HSE06 ΔSCF gives a Hf atom (bonded to 6 O at 2.01 to 2.23 Å; 2.3 Å from the defect's centre; 0.4 Å into the amorphous HfO2 from the interface) at an O vacancy (charge 0; 0.9 Å into the amorphous InGaZnO4 from the interface) in a stack of non-crystalline HfO2 layer over a non-crystalline InGaZnO4 underlayer (remark: atoms' shifts narrowly missed their lab check; one small model of the interface; the frozen core made Hf's shifts 21% too large in test molecules) a ΔBE (Hf 4f, same atom, with defect minus without) of -0.24 eV.